wurtzite GaN, complex of Li substituting for Ga and F in an interstitial position, net spin 0 μB at charge -1 and 1 μB at charge -2 | r2SCAN (remark: a lower electronic state was found; one vibration describes it poorly; such barriers missed their lab check, and real ones can be far lower) | E$_b$,n (classical, CC diagram, q = -1 before capture) 0.45 eV | classical hole trapping barrier from configuration-coordinate potential energy curves, defect charge -2 before capture 0.01 eV
zinc-blende GaAs (F-43m), interstitial Fe, net spin 4 μB at charge +2 and 3 μB at charge +1, in a metastable form at charge +2 | HISS (remark: such barriers missed their lab check, and real ones can be far lower) | classical hole trapping barrier from configuration-coordinate potential energy curves, defect charge +1 before capture 0.00 eV | nonradiative hole capture barrier in the Marcus approximation, charge state +1 before capture 0.00 eV
Si-I, complex of a substitutional Au impurity and a Si interstitial, net spin 1 μB at charge 0 and 0 μB at charge -1, in a metastable form at charge -1 | HSE06 (remark: it has rearranged away from the named sites; one charge is never the lowest (negative U); such barriers missed their lab check, and real ones can be far lower) | E$_b$,n (classical, CC diagram, q = 0 before capture) 0.00 eV | Marcus electron-capture barrier, q = 0 0.00 eV
monoclinic HfO$_2$, complex of Ti substituting for Hf and Li in an interstitial position, net spin 0 μB at charge +1 and 1 μB at charge 0 | DD-r2SCAN (remark: from an extrapolated curve; such barriers missed their lab check, and real ones can be far lower) | E$_b$,n (classical, CC diagram, q = +1 before capture) 0.65 eV
zinc-blende Si$_{0.5}$Ge$_{0.5}$, complex of B substituting for Si and the Si vacancy, an ordered alloy, net spin 2 μB at charge -1 and 1 μB at charge -2 | r2SCAN (remark: the spin is unsure; the pair isn't bound at some charges; such barriers missed their lab check, and real ones can be far lower) | E$_b$,n (classical, CC diagram, q = -1 before capture) 0.14 eV | Marcus electron-capture barrier, q = -1 0.02 eV | nonradiative hole capture barrier in the Marcus approximation, charge state -2 before capture 0.56 eV
HfZrO4 (Pc), S on O's site, on the O site with 2 Hf + 1 Zr neighbours at a mean 2.11 Å, net spin 0 μB at charge +4 and 1 μB at charge +3, in a metastable form at charge +4 | HISS (remark: it has rearranged away from the named sites; one charge is never the lowest (negative U); the host also self-traps holes; such barriers missed their lab check, and real ones can be far lower) | classical hole trapping barrier from configuration-coordinate potential energy curves, defect charge +3 before capture 0.00 eV | nonradiative hole capture barrier in the Marcus approximation, charge state +3 before capture 0.01 eV
monoclinic ZrO$_2$, C substituting for O, on the O site with 3 Zr neighbours at a mean 2.09 Å, net spin 2 μB at charge +2 and 1 μB at charge +1, in a metastable form at charge +2 | HSE06 (remark: one charge is never the lowest (negative U); such barriers missed their lab check, and real ones can be far lower) | E$_b$,n (classical, CC diagram, q = +2 before capture) 0.75 eV | Marcus electron-capture barrier, q = +2 0.61 eV
rutile SnO$_2$ (P4$_2$/mnm, No. 136), Au substituting for Sn, net spin 1 μB at charge 0 and 2 μB at charge -1 | DD-r2SCAN (remark: the spin is unsure; from an extrapolated curve; such barriers missed their lab check, and real ones can be far lower) | classical hole trapping barrier from configuration-coordinate potential energy curves, defect charge -1 before capture 1.06 eV
wurtzite AlN (P6$_3$mc, No. 186), P substituting for Al, net spin 0 μB at charge 0 and 1 μB at charge -1 | DD-r2SCAN (remark: one charge is never the lowest (negative U); the carrier changes its orbital on the way; from an extrapolated curve; such barriers missed their lab check, and real ones can be far lower) | E$_b$,n (classical, CC diagram, q = 0 before capture) 0.08 eV
monoclinic indium gallium zinc oxide InGaZnO$_4$ (P2/m, No. 10), complex of N substituting for O and the Zn vacancy, with its cations ordered, on the O site with 2 Ga + 2 Zn neighbours at a mean 1.99 Å, net spin 2 μB at charge +1 and 1 μB at charge 0 | HSE06 (remark: one charge is never the lowest (negative U); such barriers missed their lab check, and real ones can be far lower) | E$_b$,n (classical, CC diagram, q = +1 before capture) 0.10 eV | classical hole trapping barrier from configuration-coordinate potential energy curves, defect charge 0 before capture 0.22 eV
diamond-cubic Ge (Fd-3m), Al on Ge's site next to Al on Ge's site, net spin 0 μB at charge 0 and 1 μB at charge -1 | HISS (remark: a lower electronic state was found; the pair isn't bound at some charges; the carrier changes its orbital on the way; from an extrapolated curve; such barriers missed their lab check, and real ones can be far lower) | E$_b$,n (classical, CC diagram, q = 0 before capture) 0.29 eV
beta-Ga$_2$O$_3$ (C2/m, No. 12), Nb substituting for Ga, on the Ga site with 6 O neighbours at a mean 2.00 Å, net spin 0 μB at charge +2 and 1 μB at charge +1 | r2SCAN (remark: the host also self-traps holes; such barriers missed their lab check, and real ones can be far lower) | classical hole trapping barrier from configuration-coordinate potential energy curves, defect charge +1 before capture 0.52 eV
cubic diamond (C), substitutional Cl impurity, net spin 2 μB at charge -1 and 1 μB at charge -2 | HSE06 (remark: the carrier changes its orbital on the way; such barriers missed their lab check, and real ones can be far lower) | E$_b$,n (classical, CC diagram, q = -1 before capture) 0.02 eV | Marcus electron-capture barrier, q = -1 0.02 eV
cubic Y$_2$O$_3$, vanadium substituting for Y, on the Y site with 6 O neighbours at a mean 2.28 Å, net spin 0 μB at charge +2 and 1 μB at charge +1 | HISS (remark: such barriers missed their lab check, and real ones can be far lower) | E$_b$,n (classical, CC diagram, q = +2 before capture) 1.44 eV | Marcus electron-capture barrier, q = +2 1.45 eV
4H-SiC (P6$_3$mc, No. 186), complex of S substituting for C and the Si vacancy, on the hexagonal site of Si and the quasi-cubic site of C, net spin 1 μB at charge +1 and 2 μB at charge 0 | DD-r2SCAN (remark: the spin is unsure; may be a broken-symmetry spin state; such barriers missed their lab check, and real ones can be far lower) | classical hole trapping barrier from configuration-coordinate potential energy curves, defect charge 0 before capture 0.78 eV | nonradiative hole capture barrier in the Marcus approximation, charge state 0 before capture 0.91 eV
zinc-blende InP, antisite In on the P sublattice, net spin 0 μB at charge +4 and 1 μB at charge +3 | HISS (remark: one charge is never the lowest (negative U); the carrier changes its orbital on the way; from an extrapolated curve; such barriers missed their lab check, and real ones can be far lower) | E$_b$,n (classical, CC diagram, q = +4 before capture) 0.22 eV